Relaxed structures from a DFT study of the Ga vacancy at the P core of the Lomer edge dislocation in GaP (F-43m)

They can include metastable forms and reference structures, such as a clean host or a free molecule. Learned potentials proposed many of the starting structures, and made any amorphous part.

The defect in the dipole's cell (Ga279P280, charge -2, net moment 0.6 μB), relaxed in r2SCAN:
559
Lattice="19.1433 -19.3605 -1.9294 19.1434 19.3605 1.9258 0 0 15.4207" pbc="T T T"
Ga 19.169 -17.291 -0.012
P 21.195 -15.912 -0.004
P 17.4 -15.818 0.01
Ga 19.669 -11.763 -0.002
Ga 23.503 -11.802 -0.003
Ga 15.909 -11.682 -0.006
Ga 12.148 -11.52 -0.008
P 25.498 -10.457 -0.003
P 21.604 -10.381 -0.003
P 10.208 -10.257 -0.002
P 14.077 -10.262 -0.004
P 17.82 -10.338 -0.003
Ga 8.288 -6.416 0
Ga 12.122 -6.416 -0.003
Ga 15.879 -6.311 -0.004
Ga 19.606 -6.221 -0.003
Ga 23.474 -6.197 -0.003
Ga 27.416 -6.107 -0.003
Ga 31.311 -6.111 -0.003
P 10.203 -5.164 -0.001
P 6.451 -5.023 0
P 13.958 -5.024 -0.002
P 17.664 -4.841 -0.003
P 21.479 -4.827 -0.003
P 25.373 -4.766 -0.003
P 33.317 -4.758 -0.002
P 29.358 -4.651 -0.003
Ga 8.998 -1.193 0
Ga 11.421 -1.194 0.001
Ga 5.324 -0.787 0
Ga 15.095 -0.79 -0.001
Ga 1.461 -0.698 0
Ga 18.953 -0.712 -0.002
Ga 22.845 -0.662 -0.002
Ga 35.786 -0.594 -0.003
Ga 26.839 -0.548 -0.003
P 31.48 -1.863 1.787
Ga 31.005 2.443 1.784
P 18.768 -18.64 1.915
Ga 17.6 -14.49 1.932
Ga 21.401 -14.549 1.924
P 23.413 -13.201 1.924
P 19.557 -13.121 1.931
P 15.824 -13.003 1.921
Ga 10.207 -8.969 1.925
Ga 14.072 -8.972 1.923
Ga 17.83 -9 1.924
Ga 21.613 -8.992 1.925
Ga 25.498 -9.02 1.924
Ga 29.355 -9.029 1.926
P 8.269 -7.706 1.927
P 12.141 -7.704 1.925
P 15.95 -7.625 1.924
P 19.695 -7.591 1.925
P 23.541 -7.608 1.924
P 27.421 -7.566 1.922
Ga 10.205 -3.886 1.927
Ga 6.567 -3.714 1.928
Ga 13.844 -3.715 1.925
Ga 17.475 -3.483 1.925
Ga 21.303 -3.448 1.924
Ga 25.267 -3.353 1.92
Ga 33.336 -3.312 1.918
P 8.448 -2.432 1.927
P 11.962 -2.435 1.931
P 4.908 -2.127 1.926
P 15.501 -2.129 1.926
P 19.291 -2.064 1.925
P 23.156 -2.031 1.923
P 35.5 -2.019 1.905
P 27.187 -1.933 1.918
Ga 7.865 1.833 1.926
Ga 12.555 1.831 1.928
Ga 3.89 2.018 1.925
Ga 16.532 2.014 1.927
Ga 20.395 2.062 1.925
Ga 24.185 2.121 1.919
Ga 34.589 2.142 1.861
Ga 27.707 2.58 1.906
P 10.211 2.982 1.927
P 5.999 3.33 1.925
P 14.425 3.327 1.928
P 18.375 3.442 1.927
P 22.196 3.498 1.927
P 32.924 3.733 1.915
P 25.761 3.781 1.929
P 29.402 4.079 1.914
Ga 8.275 7.419 1.927
Ga 12.146 7.419 1.927
Ga 16.059 7.557 1.927
Ga 19.895 7.593 1.927
Ga 23.644 7.692 1.926
Ga 27.415 7.842 1.922
P 10.209 8.88 1.927
P 14.064 8.902 1.927
P 17.959 8.974 1.927
P 21.732 9.029 1.927
P 25.483 9.096 1.926
Ga 23.671 13.054 1.927
Ga 16.065 13.176 1.927
Ga 19.936 13.152 1.927
P 18.064 14.542 1.926
P 21.885 14.523 1.926
Ga 29.492 -3.214 1.955
Ga 19.149 -17.303 3.845
P 17.35 -15.864 3.847
P 21.176 -15.919 3.849
Ga 15.905 -11.681 3.847
Ga 12.147 -11.517 3.85
P 25.368 -4.768 3.848
P 33.329 -4.771 3.841
Ga 1.442 -0.707 3.848
Ga 22.849 -0.667 3.848
Ga 31.843 -0.668 3.762
Ga 35.815 -0.662 3.826
Ga 26.814 -0.582 3.831
P 24.666 0.79 3.849
P 34.012 0.803 3.809
P 28.239 1.301 3.841
P 30.479 1.281 3.83
Ga 33.029 5.06 3.825
Ga 29.366 5.334 3.828
P 27.433 6.559 3.847
P 31.285 6.568 3.849
Ga 18.213 15.937 3.846
P 20.252 17.302 3.848
Ga 19.667 -11.764 3.857
Ga 23.5 -11.804 3.852
P 25.495 -10.459 3.851
P 21.602 -10.381 3.854
P 10.207 -10.256 3.853
P 14.075 -10.261 3.852
P 17.818 -10.339 3.851
Ga 8.288 -6.417 3.855
Ga 12.122 -6.416 3.852
Ga 15.878 -6.31 3.851
Ga 19.603 -6.221 3.852
Ga 23.469 -6.2 3.85
Ga 27.392 -6.134 3.859
Ga 31.316 -6.127 3.859
P 10.203 -5.164 3.855
P 6.452 -5.023 3.856
P 13.957 -5.024 3.853
P 17.663 -4.841 3.852
P 21.476 -4.827 3.852
P 29.34 -4.689 3.858
Ga 8.995 -1.192 3.855
Ga 11.419 -1.192 3.857
Ga 5.313 -0.788 3.853
Ga 15.097 -0.79 3.854
Ga 18.956 -0.713 3.852
P 7.423 0.511 3.852
P 12.991 0.51 3.856
P 3.51 0.669 3.85
P 16.899 0.666 3.854
P 20.776 0.715 3.853
Ga 10.21 4.453 3.855
Ga 6.157 4.716 3.853
Ga 14.262 4.714 3.855
Ga 18.161 4.81 3.854
Ga 21.976 4.854 3.853
Ga 25.66 5.094 3.852
P 8.252 5.968 3.854
P 12.168 5.967 3.854
P 16.151 6.157 3.855
P 20.014 6.224 3.855
P 23.721 6.372 3.856
Ga 14.064 10.342 3.855
Ga 17.942 10.37 3.854
Ga 21.72 10.37 3.854
Ga 25.483 10.389 3.853
P 23.605 11.736 3.854
P 12.137 11.792 3.854
P 16.016 11.752 3.852
P 19.855 11.776 3.853
Ga 22.069 15.885 3.853
Ga 34.505 2.094 5.745
P 18.767 -18.644 5.779
Ga 21.392 -14.555 5.778
Ga 17.575 -14.518 5.779
P 23.405 -13.205 5.777
P 19.539 -13.138 5.778
P 15.829 -12.997 5.779
Ga 10.206 -8.969 5.781
Ga 14.071 -8.971 5.779
Ga 17.827 -9.001 5.779
Ga 21.612 -8.99 5.779
Ga 25.491 -9.03 5.782
P 8.269 -7.705 5.782
P 12.14 -7.705 5.78
P 15.949 -7.624 5.779
P 19.693 -7.592 5.779
P 23.54 -7.608 5.778
P 27.415 -7.579 5.783
Ga 10.206 -3.885 5.782
Ga 6.568 -3.714 5.783
Ga 13.843 -3.715 5.78
Ga 17.475 -3.483 5.78
Ga 21.301 -3.45 5.779
Ga 25.248 -3.371 5.776
Ga 33.447 -3.382 5.77
Ga 29.376 -3.247 5.775
P 8.448 -2.432 5.783
P 11.962 -2.433 5.786
P 4.908 -2.127 5.781
P 15.502 -2.129 5.781
P 19.292 -2.064 5.78
P 23.156 -2.031 5.778
P 35.53 -2.027 5.77
P 27.169 -1.929 5.775
P 31.533 -1.932 5.779
Ga 7.857 1.831 5.781
Ga 12.555 1.831 5.783
Ga 3.876 2.014 5.779
Ga 16.533 2.013 5.781
Ga 20.397 2.06 5.78
Ga 24.185 2.116 5.776
Ga 31 2.549 5.754
Ga 27.709 2.567 5.768
P 10.208 2.981 5.781
P 5.988 3.327 5.779
P 14.425 3.326 5.782
P 18.377 3.441 5.782
P 22.198 3.495 5.781
P 25.764 3.773 5.779
P 32.936 3.767 5.774
P 29.359 4.115 5.775
Ga 8.273 7.416 5.782
Ga 12.146 7.416 5.782
Ga 16.06 7.555 5.782
Ga 19.896 7.592 5.782
Ga 23.644 7.693 5.782
Ga 27.417 7.84 5.774
P 10.208 8.876 5.781
P 14.065 8.899 5.781
P 17.96 8.973 5.781
P 21.733 9.029 5.782
P 25.484 9.095 5.78
Ga 23.673 13.053 5.782
Ga 16.079 13.162 5.781
Ga 19.939 13.15 5.779
P 18.068 14.543 5.774
P 21.887 14.522 5.78
Ga 19.149 -17.303 7.714
P 17.35 -15.864 7.71
P 21.175 -15.919 7.706
Ga 19.666 -11.765 7.7
Ga 23.496 -11.808 7.705
Ga 15.904 -11.682 7.712
Ga 12.147 -11.517 7.711
P 25.491 -10.467 7.706
P 21.601 -10.382 7.702
P 10.207 -10.256 7.709
P 14.075 -10.26 7.707
P 17.817 -10.34 7.706
Ga 8.288 -6.417 7.71
Ga 12.122 -6.416 7.708
Ga 15.878 -6.31 7.707
Ga 19.603 -6.222 7.707
Ga 23.466 -6.204 7.707
Ga 27.389 -6.135 7.707
Ga 31.319 -6.136 7.707
P 10.204 -5.164 7.71
P 6.452 -5.023 7.711
P 13.957 -5.024 7.708
P 17.663 -4.84 7.708
P 21.477 -4.827 7.707
P 25.366 -4.77 7.707
P 33.335 -4.776 7.708
P 29.349 -4.674 7.707
Ga 8.994 -1.191 7.71
Ga 11.418 -1.191 7.712
Ga 5.311 -0.788 7.71
Ga 15.097 -0.79 7.709
Ga 1.443 -0.711 7.71
Ga 18.957 -0.713 7.709
Ga 22.848 -0.67 7.708
Ga 35.833 -0.675 7.707
Ga 26.807 -0.585 7.708
Ga 31.897 -0.596 7.707
P 7.42 0.511 7.708
P 12.991 0.51 7.711
P 3.507 0.667 7.708
P 16.9 0.666 7.709
P 20.778 0.715 7.709
P 24.667 0.788 7.708
P 34.024 0.792 7.706
P 28.234 1.299 7.707
P 30.473 1.296 7.707
Ga 10.208 4.451 7.709
Ga 6.151 4.713 7.707
Ga 14.263 4.712 7.71
Ga 18.163 4.808 7.709
Ga 21.977 4.853 7.709
Ga 25.663 5.088 7.708
Ga 33.038 5.074 7.706
Ga 29.356 5.351 7.707
P 8.248 5.964 7.708
P 12.167 5.964 7.709
P 16.152 6.155 7.709
P 20.016 6.222 7.709
P 23.724 6.368 7.709
P 27.424 6.568 7.708
P 31.284 6.57 7.706
Ga 10.209 10.322 7.711
Ga 14.069 10.332 7.711
Ga 17.947 10.364 7.71
Ga 21.721 10.37 7.709
Ga 25.486 10.386 7.709
P 16.021 11.745 7.708
P 23.607 11.735 7.709
P 12.139 11.782 7.711
P 19.856 11.776 7.708
Ga 18.239 15.916 7.704
Ga 22.073 15.882 7.708
P 20.256 17.3 7.705
P 18.768 -18.64 9.643
Ga 21.4 -14.55 9.633
Ga 17.6 -14.49 9.625
P 23.411 -13.202 9.633
P 19.557 -13.121 9.625
P 15.824 -13.003 9.637
Ga 10.207 -8.969 9.638
Ga 14.072 -8.972 9.636
Ga 17.829 -9 9.634
Ga 21.61 -8.994 9.632
Ga 25.491 -9.03 9.631
P 8.269 -7.706 9.638
P 12.14 -7.704 9.636
P 15.949 -7.625 9.634
P 19.694 -7.591 9.634
P 23.539 -7.61 9.634
P 27.415 -7.58 9.631
Ga 10.206 -3.885 9.637
Ga 6.568 -3.714 9.639
Ga 13.843 -3.715 9.635
Ga 17.475 -3.483 9.636
Ga 21.301 -3.45 9.636
Ga 25.248 -3.371 9.639
Ga 33.447 -3.381 9.645
Ga 29.376 -3.247 9.64
P 8.448 -2.432 9.638
P 11.962 -2.433 9.64
P 4.908 -2.127 9.638
P 15.502 -2.129 9.637
P 19.292 -2.064 9.636
P 23.156 -2.032 9.637
P 35.53 -2.026 9.643
P 27.169 -1.93 9.64
P 31.533 -1.932 9.636
Ga 7.857 1.831 9.636
Ga 12.555 1.831 9.638
Ga 3.876 2.014 9.637
Ga 16.533 2.013 9.637
Ga 20.397 2.06 9.637
Ga 24.185 2.116 9.64
Ga 27.708 2.567 9.645
P 10.207 2.98 9.637
P 5.987 3.327 9.635
P 14.425 3.326 9.638
P 18.377 3.441 9.637
P 22.198 3.495 9.637
P 25.764 3.773 9.636
P 32.936 3.768 9.638
P 29.359 4.115 9.639
Ga 8.271 7.412 9.636
Ga 12.146 7.412 9.637
Ga 16.062 7.552 9.638
Ga 19.898 7.59 9.637
Ga 23.644 7.693 9.635
Ga 27.417 7.84 9.641
P 10.207 8.871 9.636
P 14.066 8.894 9.637
P 17.962 8.97 9.638
P 21.733 9.029 9.636
P 25.484 9.095 9.638
Ga 19.944 13.146 9.637
Ga 23.674 13.052 9.637
Ga 16.09 13.152 9.637
P 18.072 14.54 9.637
P 21.888 14.523 9.636
Ga 34.504 2.094 9.666
Ga 31 2.549 9.66
P 17.4 -15.818 11.548
Ga 19.168 -17.291 11.572
P 21.194 -15.912 11.561
Ga 19.669 -11.763 11.559
Ga 23.502 -11.803 11.561
Ga 15.908 -11.682 11.564
Ga 12.148 -11.52 11.568
P 25.497 -10.458 11.563
P 21.604 -10.381 11.56
P 10.208 -10.257 11.565
P 14.076 -10.262 11.562
P 17.82 -10.338 11.561
Ga 8.288 -6.417 11.565
Ga 12.123 -6.416 11.563
Ga 15.879 -6.311 11.562
Ga 19.604 -6.222 11.562
Ga 23.468 -6.201 11.563
Ga 27.392 -6.135 11.555
Ga 31.316 -6.127 11.556
P 10.203 -5.164 11.565
P 6.451 -5.024 11.566
P 13.958 -5.025 11.563
P 17.663 -4.841 11.563
P 21.477 -4.827 11.563
P 25.367 -4.77 11.566
P 33.329 -4.77 11.576
P 29.34 -4.689 11.557
Ga 8.995 -1.192 11.565
Ga 11.419 -1.192 11.567
Ga 5.313 -0.787 11.566
Ga 15.097 -0.79 11.564
Ga 1.442 -0.707 11.572
Ga 18.956 -0.713 11.565
Ga 22.849 -0.667 11.568
Ga 35.815 -0.662 11.588
Ga 26.814 -0.582 11.583
P 7.423 0.512 11.564
P 12.991 0.51 11.566
P 3.511 0.669 11.565
P 16.899 0.666 11.565
P 20.776 0.715 11.565
P 24.666 0.79 11.567
P 34.012 0.804 11.603
P 28.239 1.301 11.572
P 30.479 1.282 11.585
Ga 10.21 4.451 11.564
Ga 6.156 4.714 11.562
Ga 14.263 4.712 11.566
Ga 18.162 4.808 11.565
Ga 21.976 4.854 11.565
Ga 25.66 5.094 11.564
Ga 33.029 5.06 11.587
Ga 29.366 5.334 11.585
P 8.251 5.965 11.564
P 12.168 5.964 11.565
P 16.152 6.155 11.566
P 20.015 6.223 11.565
P 23.721 6.372 11.562
P 27.433 6.559 11.568
P 31.285 6.569 11.563
Ga 10.209 10.321 11.562
Ga 14.069 10.332 11.563
Ga 17.947 10.364 11.565
Ga 21.721 10.369 11.565
Ga 25.484 10.389 11.565
P 16.02 11.745 11.566
P 23.605 11.736 11.565
P 12.139 11.782 11.563
P 19.856 11.775 11.566
Ga 18.239 15.917 11.569
Ga 22.073 15.882 11.565
P 20.256 17.3 11.566
Ga 31.842 -0.667 11.652
P 18.796 -18.636 13.49
Ga 17.604 -14.49 13.489
Ga 21.406 -14.547 13.489
P 23.416 -13.199 13.489
P 19.561 -13.12 13.489
P 15.828 -13.002 13.49
Ga 10.206 -8.969 13.492
Ga 14.073 -8.972 13.49
Ga 17.83 -9 13.489
Ga 21.613 -8.992 13.489
Ga 25.498 -9.02 13.491
P 8.269 -7.705 13.493
P 12.141 -7.705 13.491
P 15.95 -7.625 13.49
P 19.695 -7.591 13.49
P 23.541 -7.608 13.491
P 27.421 -7.566 13.492
Ga 10.206 -3.885 13.492
Ga 6.567 -3.715 13.494
Ga 13.844 -3.716 13.49
Ga 17.475 -3.483 13.491
Ga 21.303 -3.448 13.491
Ga 25.266 -3.354 13.494
Ga 33.337 -3.311 13.499
Ga 29.489 -3.214 13.461
P 8.448 -2.431 13.493
P 11.963 -2.435 13.495
P 4.908 -2.127 13.493
P 15.502 -2.129 13.492
P 19.291 -2.064 13.492
P 23.156 -2.032 13.493
P 35.5 -2.019 13.509
P 27.186 -1.933 13.497
Ga 7.865 1.833 13.491
Ga 12.555 1.831 13.494
Ga 3.89 2.018 13.492
Ga 16.532 2.014 13.492
Ga 20.395 2.062 13.493
Ga 24.185 2.12 13.498
Ga 27.708 2.58 13.508
P 10.211 2.982 13.492
P 5.998 3.33 13.49
P 14.425 3.326 13.494
P 18.375 3.442 13.493
P 22.196 3.498 13.492
P 32.924 3.734 13.496
P 25.761 3.781 13.487
P 29.402 4.079 13.499
Ga 8.274 7.416 13.491
Ga 12.146 7.416 13.492
Ga 16.06 7.555 13.493
Ga 19.895 7.592 13.493
Ga 23.644 7.692 13.492
Ga 27.416 7.842 13.493
P 10.209 8.876 13.492
P 14.065 8.899 13.493
P 17.96 8.973 13.494
P 21.733 9.029 13.492
P 25.483 9.096 13.492
Ga 19.939 13.15 13.495
Ga 23.672 13.053 13.493
Ga 16.079 13.162 13.494
P 18.068 14.543 13.499
P 21.887 14.523 13.493
P 31.479 -1.864 13.626
Ga 34.589 2.143 13.551
Ga 31.006 2.445 13.632
P 7.43 0.513 15.419
P 12.99 0.51 15.422
P 3.528 0.672 15.418
P 16.897 0.666 15.42
P 20.771 0.716 15.419
P 24.66 0.789 15.419
P 34.041 0.884 15.416
P 30.473 0.996 15.417
P 28.252 1.323 15.417
Ga 10.211 4.453 15.42
Ga 6.16 4.717 15.418
Ga 14.262 4.714 15.421
Ga 18.161 4.81 15.42
Ga 21.975 4.855 15.42
Ga 25.66 5.092 15.418
Ga 33.038 5.054 15.416
Ga 29.359 5.331 15.417
P 8.254 5.969 15.42
P 12.168 5.967 15.421
P 16.15 6.157 15.421
P 20.013 6.224 15.421
P 23.721 6.371 15.419
P 27.43 6.561 15.418
P 31.286 6.561 15.417
Ga 10.212 10.331 15.418
Ga 14.064 10.341 15.419
Ga 17.942 10.37 15.421
Ga 21.72 10.37 15.421
Ga 25.483 10.389 15.419
P 23.605 11.736 15.42
P 12.137 11.792 15.42
P 16.016 11.752 15.423
P 19.855 11.775 15.421
Ga 18.213 15.936 15.427
Ga 22.069 15.885 15.42
P 20.252 17.302 15.423
